Compound; Symmetry; System; Method; Result
TiTaNi2Al4; Pmm2; -; DFT-HSE06; computed band gap 0.00 eV
In2Al4AsPSb4; Cm; applied [001]–[010] shear of +3.38%; DFT-HSE06; computed band gap 0.20 eV
W2RuPd2Si4; P3m1; on the lattice of W2RuNi2Si4; DFT-r2SCAN; "mean nearest-neighbor separation 2.388 Å; avg. NN distance at the Pd site (8 neighbors) 2.452 Å"
In2Ga2Sn3; P-1; -; DFT-r2SCAN; DOS within ~0.2 eV of EF 0.383 states/eV per atom
hexagonal VB2; -; -; DFT-PBEsol; DOS within ~0.4 eV of EF 0.388 states/eV per atom
Co5Mo3; P4/mmm; -; BEEF-vdW; magnetic moment per atom 0.43 μB per atom
HfTi2MoC2N2; P1; -; DFT-r2SCAN; "DOS within ~0.4 eV of EF 0.344 states/eV per atom; configurational energy (Imm2 ordering taken as zero) -5.928 meV atom⁻¹"
MgMnNi2N; P4/mmm; -; MACE-MPA-0 (machine-learned potential); heat of formation -0.23 eV per atom